Calculated properties

A periodically ordered alloy containing 1 O_N per 8 N lattice sites in AlN (space group No. 186) (wurtzite structure, neutral Al8N7O cell of symmetry P1, in tension along [0001], other stresses relaxed) was studied in r2SCAN (remark: the cell distorts with no load, and only one orientation of that was followed; a metastable form, as the cell has a lower one with no load), where its separation of the aluminum–nitrogen neighbours most extended by the load at 0% applied tensile strain equals 1.912 angstrom, its separation of the aluminum–nitrogen neighbours most extended by the load at 1% applied tensile strain equals 1.922 angstrom, its separation of the aluminum–nitrogen neighbours most extended by the load at 2.5% applied tensile strain equals 1.939 angstrom, its separation of the aluminum–nitrogen neighbours most extended by the load at 5% applied tensile strain equals 1.973 angstrom, its separation of the aluminum–nitrogen neighbours most extended by the load at 7.5% applied tensile strain equals 2.017 angstrom and its separation of the aluminum–nitrogen neighbours most extended by the load at 10% applied tensile strain equals 2.077 angstrom.